Simulation summary

r2SCAN predicts that EuMnRhGe2 (space group I-4m2) has a calculated band gap of 0.0 eV. r2SCAN gives Sc3ZrTi (space group Amm2) a calculated band gap of 0.0 eV.